{"compound": "Ca2Mg2Cu intermetallic", "space_group": "R-3m, #166", "system": "(11-20)-oriented surface, 10.4 Å film", "method": "BLYP", "density of states within about 0.2 eV of the Fermi level [states/eV per atom]": 0.854}
{"compound": "Ni3Cu intermetallic", "space_group": "R-3m, #166", "system": "(11-20)-oriented surface, 6.2 Å film", "method": "BEEF-vdW", "density of states within about 0.2 eV of the Fermi level [states/eV per atom]": 1.411, "spin polarisation near the Fermi level [%]": -70.78, "largest spin moment on one atom [μB]": 0.724}
{"compound": "YCo2P2 (yttrium cobalt phosphide)", "space_group": "P4/nmm, #129", "method": "GGA-PBEsol", "density of states within about 0.2 eV of the Fermi level [states/eV per atom]": 0.573, "spin polarisation near the Fermi level [%]": 14.76, "shear modulus (Hill average) [GPa]": 86.03, "Young's modulus (Hill average) [GPa]": 222.3, "elastic constant C11 [GPa]": 279.0, "elastic constant C12 [GPa]": 96.75}
{"compound": "Au2CuSn3 intermetallic", "space_group": "P6322, #182", "system": "(11-20)-oriented surface, 3.7 Å film", "method": "HSE06 hybrid DFT", "density of states within about 0.2 eV of the Fermi level [states/eV per atom]": 0.353}